{"formula": "clean TiN(100)", "case": "reaction Ru(cymene)(chd) → Ru(chd)* + cymene* (Ru(cymene)(chd) = (1,3-cyclohexadiene)(p-cymene)ruthenium) at a full inhibitor layer of aniline (bound by aniline → C6H6N* + ½ H2; 4.5 per nm²), less one molecule per cell,, cell footprint 1.78 nm²", "xc": "rev-vdW-DF2//r2SCAN+rVV10", "remark": "not checked against measurements; from a constrained structure, not a true saddle; its electronic state is in doubt; the inhibitors move aside, over an unknown barrier", "activation barrier from the adsorbed state [eV]": 5.60}
{"formula": "amorphous HfO2 with 6.7 OH/nm²", "case": "reaction O-H* + LaCp3 → O-La(C5H5)2* + CpH (LaCp3 = tris(cyclopentadienyl)lanthanum), cell footprint 1.19 nm²", "xc": "r2SCAN+rVV10", "remark": "this method missed its lab check on barriers; one patch of a glass that a learned potential made", "activation barrier from the adsorbed state [eV]": 0.49, "transition-state energy referenced to the reactants at infinite separation [eV]": -1.13}
{"formula": "clean, unfunctionalized surface of amorphous Al2O3", "case": "reaction Mo(PhEt)2 → Mo(PhEt)* + PhEt (Mo(PhEt)2 = bis(ethylbenzene)molybdenum), cell footprint 1.11 nm²", "xc": "HSE06-D3(BJ)//r2SCAN+rVV10", "remark": "r2SCAN+rVV10 missed its lab check on barriers; a lower path may exist; crowded by its periodic images; from a constrained structure, not a true saddle; includes a rearrangement of the surface; one patch of a glass that a learned potential made", "activation barrier from the adsorbed state [eV]": 1.23}
{"formula": "amorphous InGaZnO4 with 6.9 OH per nm²", "case": "reaction Ru(PhEt)(Et-chd) → Ru(PhEt)* + Et-chd (Ru(PhEt)(Et-chd) = (1-ethyl-1,4-cyclohexadiene)(ethylbenzene)ruthenium), 1.16 nm² cell", "xc": "r2SCAN+rVV10", "remark": "this method missed its lab check on barriers; a lower path may exist; crowded by its periodic images; one patch of a glass that a learned potential made; the saddle may be that of another motion; the slab has a lower form", "activation barrier from the adsorbed state [eV]": 1.62}
{"formula": "pristine Co(0001)", "case": "reaction Mo(PhEt)2 → C16H19Mo* + H* (by C-H scission; Mo(PhEt)2 = bis(ethylbenzene)molybdenum), cell footprint 1.47 nm²", "xc": "optB88-vdW//r2SCAN+rVV10", "remark": "r2SCAN+rVV10 missed its lab check on barriers; a higher saddle may lie on the way; a lower path may exist; the adsorbed molecule has a nearly broken bond", "activation barrier from the adsorbed state [eV]": 0.62}
{"formula": "tungsten (110) surface with an ordered (2×1) oxygen adlayer in three-fold hollows at half-monolayer coverage", "case": "reaction MoO2Cl2 → MoOCl2* + O*, cell footprint 1.13 nm²", "xc": "RPBE//r2SCAN+rVV10", "remark": "r2SCAN+rVV10 missed its lab check on barriers; a bond of the adsorbed molecule is much longer than in the gas; a higher saddle may lie on the way; a structure isn't fully relaxed; the path was followed in a higher electronic state", "activation barrier from the adsorbed state [eV]": -0.02}
{"formula": "amorphous SiO2 with 4.1 × 10¹⁴ F atoms/cm²", "case": "reaction F* + MoOCl4 → MoOFCl4* (bound by one of its O in the place of that F), cell footprint 1.45 nm²", "xc": "rev-vdW-DF2//r2SCAN+rVV10", "remark": "r2SCAN+rVV10 missed its lab check on barriers; one patch of a glass that a learned potential made; the slab has a lower form", "activation barrier from the adsorbed state [eV]": 1.36, "transition-state energy referenced to the reactants at infinite separation [eV]": 0.81}
{"formula": "hydroxylated rutile-type SnO2(110) with 4.7 μ1-OH and 4.7 μ2-OH per nm²", "case": "reaction O-H* + MoF6 → O-MoF5* + HF, cell footprint 1.29 nm²", "xc": "HSE06-D3(BJ)//r2SCAN+rVV10", "remark": "r2SCAN+rVV10 missed its lab check on barriers; a lower path may exist; a proton moves first, over the path's highest saddle; includes a surface proton's move; other bonds change too; sensitive to the slab's thickness", "activation barrier from the adsorbed state [eV]": 0.20}
{"formula": "GaN(0001) fully covered by OH and H2O in a 3:1 ratio, one per top Ga site", "case": "reaction O-H* + Hf(NMe2)4 → O-Hf(NMe2)3* + HNMe2 (with further changes of bonds; Hf(NMe2)4 = tetrakis(dimethylamido)hafnium), cell footprint 1.05 nm²", "xc": "r2SCAN+rVV10", "remark": "this method missed its lab check on barriers; a lower path may exist; a lower, reacted state exists; the polar slab has an unscreened field; the slab has a lower form", "activation barrier from the adsorbed state [eV]": 0.29}
{"formula": "H-passivated Si(100)-2×1 with each dimer atom bonded to one H", "case": "reaction MoO2(acac)2 → MoC10H14O5* + O* (MoO2(acac)2 = bis(acetylacetonato)dioxomolybdenum), cell footprint 2.36 nm²", "xc": "HSE06-D3(BJ)//r2SCAN+rVV10", "remark": "r2SCAN+rVV10 missed its lab check on barriers", "activation barrier from the adsorbed state [eV]": 0.77, "transition-state energy referenced to the reactants at infinite separation [eV]": -0.25}
{"formula": "H-covered Ru(0001) (1 ML, fcc sites)", "case": "reaction Hf(NMe2)4 → C8H23HfN4* + H* (by C-H scission; Hf(NMe2)4 = tetrakis(dimethylamido)hafnium), cell footprint 1.01 nm²", "xc": "r2SCAN+rVV10", "remark": "this method missed its lab check on barriers; from a constrained structure, not a true saddle", "activation barrier from the adsorbed state [eV]": 1.19, "transition-state energy referenced to the reactants at infinite separation [eV]": 0.02}
{"formula": "β-Si3N4(0001) with 6.0 OH and 6.0 NH per nm², carrying the product of O-H* + MoCp2H2 → O-MoH(C5H5)2* + H2", "case": "reaction MoH(C5H5)2* + H2 → MoH2(C5H5)* + CpH, 1.50 nm² cell", "xc": "r2SCAN+rVV10", "remark": "not checked against measurements; the slab has a lower form", "activation barrier from the adsorbed state [eV]": 2.13, "transition-state energy referenced to the reactants at infinite separation [eV]": 2.06, "net reaction energy with reactants and products at infinite separation [eV]": 1.60}